Calculated properties

tetragonal CsRbGeBr4 [I4mm, No. 107], (110) biaxial strain, ε = +2%; r2SCAN+D3(BJ)-ATM; volume 38.2 Å³ per atom
monoclinic Y3LuB4 [Cm, No. 8], (001) biaxial strain, ε = -1.6%; DFT-r2SCAN; longest distance from Y to its first shell of neighbours 2.701 Å; strain normal to the (001) plane 0.904 %
tetragonal Zr2Pt2AlSb [I-42d, No. 122]; PET-OMat-S (machine-learned potential); lowest optical phonon at the zone centre (negative if imaginary) 97.96 cm⁻¹
CaZn2H3O3F3 [Cm]; DFT-PBEsol; highest zone-centre vibration of the computed cell 3259 cm⁻¹; energy of mixing from CaHOF and ZnHOF in the R3m structure 2.783 meV/atom